Computed values

LuKPo2 (space group P63/mmc) by vdW-DF-C09 (remark: without LO-TO splitting) => highest-frequency Γ mode without LO–TO splitting 156 cm^-1
Pt2Mo-type Ni2Mo by hybrid DFT (HSE06) => computed band gap E_g 0.0 eV